First-principles data

r2SCAN predicts that LiAg₂TaSe₄ (#82) has a ρ of 5.736 g/cm^3, an average distance from each atom to its closest neighbor of 2.491 angstrom, a lattice parameter along the a axis of 5.988 angstrom, a length of lattice vector c of 11.62 angstrom and a ⟨d⟩ from the Ta site to its 4 NNs of 2.410 angstrom. r2SCAN predicts that Pb4S2SeTe (R3m) (R3m order with 10% unlike pairs) has a ρ of 7.798 g/cm^3, an average distance from each atom to its closest neighbor of 3.063 angstrom, a lattice parameter along the a axis of 4.360 angstrom and a length of lattice vector c of 85.34 angstrom. r²SCAN+rVV10 gives calcium indium oxide (#166) a ρ of 5.366 g/cm^3, an average distance from each atom to its closest neighbor of 2.092 angstrom, a lattice parameter along the a axis of 3.631 angstrom, a length of lattice vector c of 27.13 angstrom and a ⟨d⟩ from the Ca site to its 6 NNs of 2.390 angstrom. r²SCAN+rVV10 gives BAl5N5Sb (P3m1) a ρ of 3.751 g/cm^3, an average distance from each atom to its closest neighbor of 1.877 angstrom, a lattice parameter along the a axis of 3.098 angstrom, a length of lattice vector c of 17.98 angstrom and a mean distance between the B site and its first-shell neighbors of 1.450 angstrom. PBEsol predicts that Ba3In2Se6 (I4/mmm) has a ρ of 5.382 g/cm^3, an average distance from each atom to its closest neighbor of 2.770 angstrom, a lattice parameter along the a axis of 5.120 angstrom, a length of lattice vector c of 26.25 angstrom and a ⟨d⟩ from the In site to its 5 NNs of 2.648 angstrom. PBEsol gives Ge3ZnS3Se (R3m) a ρ of 5.051 g/cm^3, an average distance from each atom to its closest neighbor of 2.632 angstrom, a lattice parameter along the a axis of 3.779 angstrom, a length of lattice vector c of 36.56 angstrom and a ⟨d⟩ from the Ge site to its 6 NNs of 2.695 angstrom. PBEsol gives cubic Laves phase LaOs₂ a ρ of 15.35 g/cm^3, an average distance from each atom to its closest neighbor of 2.864 angstrom, a lattice parameter along the a axis of 7.660 angstrom and a ⟨d⟩ from the La site to its 16 NNs of 3.211 angstrom. As measured, it has a = 7.737 Å (C15). r2SCAN predicts that Mg₃Y₃RhCuZn (#189) has a ρ of 4.901 g/cm^3, an average distance from each atom to its closest neighbor of 2.821 angstrom, a lattice parameter along the a axis of 7.445 angstrom and a length of lattice vector c of 8.067 angstrom. r²SCAN+D3(BJ) gives V₂Zr₂Se₇Te (#6) a ρ of 5.690 g/cm^3, an average distance from each atom to its closest neighbor of 2.581 angstrom, a lattice parameter along the a axis of 6.315 angstrom, a b of 3.625 angstrom, a length of lattice vector c of 12.30 angstrom and a β (conventional cell) of 90.19 degrees. r²SCAN+D3(BJ) gives C₇H₄Cl₂O (#4) (under 4 GPa pressure) a ρ of 2.055 g/cm^3, an average distance from each atom to its closest neighbor of 1.247 angstrom, a d_min(Cl–first shell) of 1.707 angstrom, a maximum distance from Cl to its first-shell neighbors of 1.711 angstrom and a change in cell volume of -17.46 %. PBEsol gives gallium orthotantalate (#1) a ρ of 6.886 g/cm^3, an average distance from each atom to its closest neighbor of 1.852 angstrom, a lattice parameter along the a axis of 6.578 angstrom, a b of 7.269 angstrom, a length of lattice vector c of 7.802 angstrom and a mean distance between the Ta site and its first-shell neighbors of 1.989 angstrom. HSE06 predicts that ZnGaSbS (#160) has a ρ of 4.853 g/cm^3, an average distance from each atom to its closest neighbor of 2.440 angstrom, a lattice parameter along the a axis of 4.141 angstrom, a length of lattice vector c of 19.97 angstrom and a ⟨d⟩ from the Zn site to its 4 NNs of 2.532 angstrom. r²SCAN+D3(BJ) predicts that Sn₂HfSe₅S (#8) has a ρ of 6.066 g/cm^3, an average distance from each atom to its closest neighbor of 2.650 angstrom, a lattice parameter along the a axis of 14.18 angstrom, a b of 3.765 angstrom, a length of lattice vector c of 8.938 angstrom and a β (conventional cell) of 104.8 degrees. PBEsol predicts that Ag₂PdAu₉ (#12) has a ρ of 17.37 g/cm^3, an average distance from each atom to its closest neighbor of 2.837 angstrom, a length of lattice vector c of 5.002 angstrom, a β (conventional cell) of 90.51 degrees and a ⟨d⟩ from the Pd site to its 12 NNs of 2.859 angstrom. PBEsol predicts that LuMn₆Se₈ (#225) (remark: not the ground state) has a ρ of 4.489 g/cm^3, an average distance from each atom to its closest neighbor of 2.511 angstrom, a lattice parameter along the a axis of 11.89 angstrom and a ⟨d⟩ from the Mn site to its 4 NNs of 2.482 angstrom. r2SCAN predicts that IrNi₇Ge₄ (#164) has a ρ of 10.45 g/cm^3, an average distance from each atom to its closest neighbor of 2.381 angstrom, a lattice parameter along the a axis of 4.000 angstrom, a length of lattice vector c of 10.25 angstrom and a ⟨d⟩ from the Ir site to its 14 NNs of 2.681 angstrom. r2SCAN predicts that Li4RuO4 (I4/m) has a ρ of 3.507 g/cm^3, an average distance from each atom to its closest neighbor of 1.902 angstrom, a lattice parameter along the a axis of 7.557 angstrom, a length of lattice vector c of 3.198 angstrom and a ⟨d⟩ from the Ru site to its 4 NNs of 1.913 angstrom. r2SCAN gives MgBi (#194) a ρ of 6.938 g/cm^3, an average distance from each atom to its closest neighbor of 3.056 angstrom, a lattice parameter along the a axis of 4.564 angstrom, a length of lattice vector c of 6.189 angstrom and a ⟨d⟩ from the Mg site to its 8 NNs of 3.066 angstrom. r2SCAN predicts that Sr₂SnCl₈ (#12) has a ρ of 3.077 g/cm^3, an average distance from each atom to its closest neighbor of 2.586 angstrom, a lattice parameter along the a axis of 12.12 angstrom, a b of 9.350 angstrom, a length of lattice vector c of 5.875 angstrom and a β (conventional cell) of 110.5 degrees. r2SCAN predicts that In₂Y₂B₃N₇ (#44) has a ρ of 5.652 g/cm^3, an average distance from each atom to its closest neighbor of 1.902 angstrom, a lattice parameter along the a axis of 3.054 angstrom, a b of 3.075 angstrom, a length of lattice vector c of 33.66 angstrom and a ⟨d⟩ from the Y site to its 4 NNs of 2.176 angstrom. r2SCAN predicts that BaPb2Ag3O6 (C2/m) has a ρ of 8.268 g/cm^3, an average distance from each atom to its closest neighbor of 2.215 angstrom, a lattice parameter along the a axis of 9.499 angstrom, a b of 5.983 angstrom, a length of lattice vector c of 6.942 angstrom and a β (conventional cell) of 98.53 degrees. r2SCAN gives Nb₅Mn₄Ni (#123) a ρ of 8.667 g/cm^3, an average distance from each atom to its closest neighbor of 2.638 angstrom, a lattice parameter along the a axis of 3.056 angstrom, a length of lattice vector c of 15.24 angstrom and a ⟨d⟩ from the Ni site to its 14 NNs of 2.829 angstrom. r2SCAN gives CoPd₇ (#225) a ρ of 11.40 g/cm^3, an average distance from each atom to its closest neighbor of 2.745 angstrom, a lattice parameter along the a axis of 7.765 angstrom and a ⟨d⟩ from the Pd site to its 12 NNs of 2.745 angstrom. r2SCAN predicts that Co₅WSi₄ (#123) has a ρ of 8.968 g/cm^3, an average distance from each atom to its closest neighbor of 2.367 angstrom, a lattice parameter along the a axis of 2.740 angstrom, a length of lattice vector c of 14.57 angstrom and a mean distance between the Co site and its first-shell neighbors of 2.368 angstrom. r2SCAN predicts that Cu₂ZnPbS₄ (#121) has a ρ of 5.310 g/cm^3, an average distance from each atom to its closest neighbor of 2.340 angstrom, a lattice parameter along the a axis of 5.508 angstrom, a length of lattice vector c of 10.88 angstrom and a ⟨d⟩ from the Pb site to its 4 NNs of 2.596 angstrom. r2SCAN predicts that Sc2AlNbO7 (C2/m) (C2/m order with 100% unlike pairs) has a ρ of 3.697 g/cm^3, an average distance from each atom to its closest neighbor of 1.861 angstrom, a lattice parameter along the a axis of 11.06 angstrom, a b of 8.943 angstrom, a length of lattice vector c of 6.382 angstrom and a β (conventional cell) of 113.7 degrees. r2SCAN gives InBAsSb (#123) a ρ of 6.471 g/cm^3, an average distance from each atom to its closest neighbor of 2.663 angstrom, a lattice parameter along the a axis of 3.766 angstrom, a length of lattice vector c of 5.830 angstrom and a ⟨d⟩ from the B site to its 6 NNs of 2.747 angstrom. r2SCAN gives Ni₂AgAl₄ (#160) a ρ of 5.600 g/cm^3, an average distance from each atom to its closest neighbor of 2.526 angstrom, a lattice parameter along the a axis of 2.798 angstrom, a length of lattice vector c of 43.73 angstrom and a ⟨d⟩ from the Ag site to its 12 NNs of 2.774 angstrom. PBEsol gives EuPdGe₃ (#107) a ρ of 8.102 g/cm^3, an average distance from each atom to its closest neighbor of 2.608 angstrom, a lattice parameter along the a axis of 4.421 angstrom, a length of lattice vector c of 9.990 angstrom and a ⟨d⟩ from the Pd site to its 5 NNs of 2.459 angstrom. In experiments on it, a = 4.446, c = 10.153 Å (BaNiSi3 type). r2SCAN predicts that Ga2AlB2N5 (R3m) has a ρ of 4.753 g/cm^3, an average distance from each atom to its closest neighbor of 1.711 angstrom, a lattice parameter along the a axis of 2.941 angstrom, a length of lattice vector c of 72.23 angstrom and a mean distance between the N site and its first-shell neighbors of 1.795 angstrom. r2SCAN predicts that Nb3CuFe2 (P4/mmm) has a ρ of 8.521 g/cm^3, an average distance from each atom to its closest neighbor of 2.663 angstrom, a lattice parameter along the a axis of 3.122 angstrom, a length of lattice vector c of 9.075 angstrom and a ⟨d⟩ from the Cu site to its 8 NNs of 2.692 angstrom. r2SCAN predicts that Hf3Pd5 (P4/mmm) has a ρ of 12.96 g/cm^3, an average distance from each atom to its closest neighbor of 2.772 angstrom, a lattice parameter along the a axis of 3.418 angstrom, a length of lattice vector c of 11.71 angstrom and a ⟨d⟩ from the Hf site to its 14 NNs of 3.015 angstrom.